Calculated properties

compound & symmetry & system & theory & remark & result \\
\hline
β-Ga$_2$O$_3$ (C2/m) with substitutional W_Ga at a concentration of 1.6×10²¹ cm⁻³ (4.17% of Ga sites) & - & ordered array of neutral impurities, 6 nearest-neighbor O, pure host's r2SCAN lattice, local symmetry C$_s$, spin-orbit coupling neglected & LAK on r²SCAN geometries & not checked against measurements; dopant states pin the Fermi level, so the carrier count is an estimate & W character of the CBM 8.2 %; spin splitting at the bottom of the conduction band (E$_{minority}$ − E$_{majority}$) 0.029 eV \\
Ti substituting for Si at the asymmetric 82° grain boundary (-1 3 -2)/(-1 0 1) in C54 TiSi2 & - & lowest arrangement found, 4.97 antisite atoms per nm², with a the shortest axis and c the longest & LAK + Landauer transport & the same calculation in r2SCAN missed its lab check on pure metals' clean boundaries; includes any change in the boundary's own structure; a lower structure may exist; without spin, though a magnetic state lies lower & impurity-induced excess boundary resistance (resistance × area) 0.29 fΩ m² \\
gas-phase reaction SiH2I2 + H2O → SiHI2(OH) + H2 & - & - & r²SCAN-D4//PBE0-D3(BJ) & not checked against measurements; the barrier from the reactants' complex may be much higher & single-step enthalpy barrier at 298 K from separated reactants 119.1 kJ mol⁻¹ \\
clean (10$\bar{1}$0) surface of AlN & - & surface Al atom (bonded to 3 N, and to Br of the adsorbate; 0.1 Å below the adsorbate-free surface's top heavy atom) beside intact adsorbed HBr, 1.08 nm⁻² coverage & HSE06 ΔSCF on r²SCAN+rVV10 geometries & its lab check passed, but had no case like this; at best metastable, as a reacted form is lower & ΔBE(Al 2p3/2) vs. the substrate peak 0.72 eV \\
Mo(N(CH3)2)2 adsorbed on Si-terminated tetragonal MoSi2(112) & - & - & RPBE//rev-vdW-DF2 & the same calculation in rev-vdW-DF2 missed its lab check & formation energy relative to Mo(s), CH$_4$(g), NH$_3$(g) and H$_2$(g) 3.37 eV \\
alpha-quartz O$_2$Si & - & defect pair of C replacing Si and a H interstitial defect, charge 0, spin 1/2, about C1 symmetry, nucleus: O with 1 C at 1.38 Å and 1 Si at 1.65 Å, 1.38 Å from the atom with the most spin & r²SCAN on HSE06 geometries & this charge is never the stable one & electric quadrupole interaction constant eQV_zz/h of O-17 -8.98 MHz; spin density integrated over the atom's Voronoi cell 0.081 electrons \\
gas-phase dissociative electron attachment e⁻ + AsH(OMe) → As(OMe)⁻ + H & - & - & PBE0-D3(BJ)//ωB97X-D3(BJ) & not checked against measurements & thermochemical onset at 0 K 1.94 eV \\
gaseous AgS & - & name: silver monosulfide & binary-encounter-Bethe (BEB) theory on Hartree-Fock orbitals with an ωB97M-V threshold & not checked against measurements; Hartree-Fock's electronic state may differ from DFT's & 10 eV total electron ionisation (EI) cross-section 0.483 Å²; 12 eV total electron ionisation (EI) cross-section 1.42 Å²; 15 eV total electron ionisation (EI) cross-section 2.68 Å²; 20 eV total electron ionisation (EI) cross-section 4.74 Å²; 30 eV total electron ionisation (EI) cross-section 7.27 Å²; 50 eV total electron ionisation (EI) cross-section 9.00 Å² \\
indium zinc oxide (amorphous, 1 In per 2 Zn) & - & O atom (bonded to 2 In and 2 Zn; 3.97 Å from the defect) at interstitial H (charge +1; as a hydroxyl; nearest metals Zn at 2.3 Å, Zn at 2.4 Å, In at 2.4 Å, Zn at 2.4 Å and In at 2.8 Å) & r2SCAN meta-GGA & such values missed their lab check; a learned potential made the glass & oxygen-17 quadrupolar coupling C_Q 3.51 MHz; quadrupolar asymmetry 0.18 \\
first transition state in the aqueous cleavage of the Si-Si bond of Si(OH)3-SiH3 (a cluster model of silicon) by water & - & 4 further explicit waters, in pure water, associative path; at this point: Si-O forms & B3LYP-D4/C-PCM & - & d(Si–Si) for the bond to the leaving group 2.340 angstrom; imaginary-mode frequency ν$_i$ (magnitude) 90 cm⁻¹; r(Si–O, forming) 2.238 angstrom; ∠(incoming group···central atom–leaving group) 79 deg \\
the gas-phase reaction cyclo[CHCHCHCHCHCHCHCH] → cyclo[CCHCHCHCHCHCHCH] + H & - & - & optB88-vdW//PBE0-D3(BJ) & - & ΔH$_r$(T = 298 K) 377.2 kJ mol⁻¹ \\
wurtzite Al$_{0.67}$Sc$_{0.33}$N with Mg on 8.33% of the cation sites and O on 8.33% of the anion sites & - & no applied stress, one quasirandom Al$_{28}$Sc$_{16}$Mg$_4$N$_{44}$O$_4$ supercell, single-domain homogeneous reversal by way of the h-BN-type structure & r²SCAN+rVV10 & - & volume per cation site at the transition state 22.32 Å^3; c/a at the transition state 1.298; calculated band gap E$_g$ (at the transition state) 2.29 eV \\
the reaction SiH3Cl* → SiH2Cl* + H* on Si-terminated ZrSi2(021) (axes c < a < b) & - & - & optB88-vdW//rev-vdW-DF2 & the same calculation in rev-vdW-DF2 missed its lab check; DFT didn't follow the whole path & forward barrier E$_a$,fwd, referenced to the adsorbed reactant 0.32 eV; saddle-point energy with respect to the gaseous reactant -0.19 eV \\
Al$_5$Br$_2$La$_4$ & Cmmm, no. 65 & relaxed using the r2SCAN functional, c the shortest axis and b the longest & r²SCAN + spin-orbit coupling & - & a-axis ρ₀λ figure of merit in the constant-mean-free-path approximation 68.2 ×10⁻¹⁶ Ω m²; resistivity–mean free path product for transport along b, constant-λ approximation 59.2 ×10⁻¹⁶ Ω m²; ρ₀λ product along c (constant mean free path approximation) 33.7 ×10⁻¹⁶ Ω m²; ρλ (constant λ, from direction-averaged σ) 49.0 ×10⁻¹⁶ Ω m² \\
elementary step CH$_3$N(CH$_2$)CHCH(CH$_3$)O* + * → CH$_3$CH(O)CHN(CH$_2$)CH$_2$* + H* on NiSi$_2$(111) with Si termination & - & - & optB88-vdW//rev-vdW-DF2 & the same calculation in rev-vdW-DF2 missed its lab check; the barrier may be too low, as DFT didn't follow the whole path & forward barrier E$_a$,fwd, referenced to the adsorbed reactant 0.85 eV \\
N2O adsorbed on hydroxylated monoclinic HfO2(-111), with 2.3 terminal OH, 2.3 bridging OH and 2.3 H2O per nm² & - & coverage 0.76 per nm², intact & ωB97M-V//r²SCAN+rVV10 & not checked against measurements & E$_{ads}$ (negative for stable adsorption) -0.57 eV \\
O⁻ production by DEA to gas-phase POI with PI as the neutral fragment & - & - & PBE0-D3(BJ)//ωB97X-D3(BJ) & not checked against measurements & thermochemical onset at 0 K 4.68 eV \\
gallium zinc oxide (amorphous, 2 Ga per 1 Zn) & - & O atom (bonded to 4 Ga; 3.21 Å from the defect) at interstitial H (charge +1; as a hydroxyl; nearest metals Ga at 2.4 Å, Zn at 2.5 Å, Zn at 2.5 Å, Ga at 2.7 Å and Ga at 2.8 Å) & HSE06 on r²SCAN geometries & such values missed their lab check; a learned potential made the glass & oxygen-17 quadrupolar coupling C_Q 3.54 MHz \\
a free-standing (001) film of 6 cation layers cut from polar orthorhombic (Pca21) ZrO2 & - & polar axis c, with 1 × (O replaced by NH) on each face per 27 Å² cell, faces named by its polarization as cut & PBEsol on r²SCAN+rVV10 geometries & not checked against measurements; the film left that phase as it relaxed, and what it became depends on the search & area-normalized excess energy ΔE/2A (average of both faces, relative to the crystal and free NH$_3$ and H$_2$O at 0 K) 2.031 J/m2; relative energy (references: monoclinic P21/c bulk, free NH$_3$ and free H$_2$O, 0 K) 616.3 meV per cation \\
BH* → B* + H* on Ru(10$\bar{1}$1) & - & - & rev-vdW-DF2 & - & B-H bond length in the transition state (breaking bond) 1.70 angstrom; ν‡ (magnitude of the imaginary frequency, fixed slab) 539 cm⁻¹; net QTAIM charge on the adsorbate in the transition state -0.22 e; zero-point energy contribution to the forward activation barrier -0.06 eV \\
amorphous Si$_3$N$_4$ with 4.3×10¹⁴ cm⁻² NH$_2$ and 4.3×10¹⁴ cm⁻² NH & - & HfCl4 adsorbed on a full inhibitor layer of methanesulfonic acid (bound by MeSO3H + NH2* → CH3SO3* + NH3; 3.4 per nm²), A = 1.16 nm² per cell & transition-state theory on rev-vdW-DF2//r²SCAN+rVV10 & not checked against measurements; one patch of a glass that a learned potential made; the slab has a lower form; with estimated vibrations & Arrhenius desorption activation energy of the intact molecule at 250 °C 1.13 eV; log10[k$_{des}$,mol (s⁻¹)] at 150 °C 4.3; log10[k$_{des}$,mol (s⁻¹)] at 250 °C 6.9; log10[k$_{des}$,mol (s⁻¹)] at 350 °C 8.6 \\
low-density amorphous InGaZnO$_4$ (5.24 g/cm³) & - & Zn atom (neighbours O at 1.91, 1.98 and 2.06 Å; nearest metal Ga at 2.83 Å; 2.35 Å from the defect) at an O vacancy holding one H (charge 0; as H on metal; the missing O was bonded to 2 In and 2 Zn; nearest metals In at 2.1 Å, Zn at 2.4 Å, In at 2.4 Å, Zn at 2.6 Å and Ga at 4.1 Å) & r2SCAN meta-GGA & not checked against measurements; a learned potential made the glass; the isotropic part lacks core polarization; this form is never the stable one in HSE06 & ⁶⁷Zn isotropic hyperfine parameter A$_{iso}$ 67.9 MHz; ⁶⁷Zn hyperfine principal value (smallest in magnitude) 60.2 MHz; ⁶⁷Zn hyperfine coupling A$_{yy}$ (intermediate-magnitude principal value) 64.5 MHz; ⁶⁷Zn hyperfine tensor eigenvalue of greatest magnitude 78.9 MHz \\
gallium zinc oxide (amorphous, 1 Ga per 2 Zn) & - & O atom (neighbours Ga at 1.80 Å (which has 4 O), Zn at 1.88 Å (4 O), Zn at 1.93 Å (5 O)), no defects, quench #2 & HSE06 ΔSCF on r²SCAN geometries & not checked against measurements; a learned potential made the glass & O 1s BE shift vs. mean O BE of the defect-free film -0.48 eV \\
In-doped Σ9 (221)[1$\bar{1}$0] symmetric tilt grain boundary in bcc Mo & - & areal solute density 1/0.89 nm⁻² & RPBE & only its sign in r2SCAN was checked against measurements & Rice-Wang strengthening energy per solute atom (positive = strengthening, negative = embrittling), solute left at its as-cleaved site -0.96 eV \\